Simulation summary

Within DFT (r2SCAN), Ac3CuGa2O9 [P-3m1] is found to have a volume of 12.2 Å³ per atom. BaAg2SiSe3S [P1, No. 1] was studied in r2SCAN+rVV10, where its hole mass (at 15° from [101]) equals 0.32 m_e, its hole mass (at 21° from [011]) equals 0.37 m_e and its hole mass (at 15° from [110]) equals 0.61 m_e. Co3Mn(PO4)4 [Pm, No. 6] was studied in r2SCAN+U, where its shear modulus equals 51.6 GPa, its Young's modulus equals 121 GPa, its Poisson ratio equals 0.18, its density equals 3.79 g/cm³, its hydrostatic bulk modulus equals 60.0 GPa and its universal anisotropy index equals 0.50. Ba3Mg4Pd4 [Immm, No. 71] was studied in DFT (r2SCAN), where its permittivity at 633 nm (ε1) equals -4.3 and its permittivity at 633 nm (ε2) equals 13.